First-principles data

AuAg2 (Cmcm) was studied in r²SCAN, where its e-ph coupling constant equals 0.180 and its mean free path le of conduction electrons at room temperature equals 32.36 nm.